Crystal & System & Theory & Remark & B$_{H}$ [GPa] & Shear modulus (Voigt–Reuss–Hill average) [GPa] \\
\hline
polar Pca2₁ phase of HfO$_{2}$ with 3.12 cat.% Cd and compensating vacancies on 1.56% of O sites & fully relaxed Hf$_{31}$CdO$_{63}$ supercell, one special quasi-random structure & LDA & not checked against measurements & 231 & 112 \\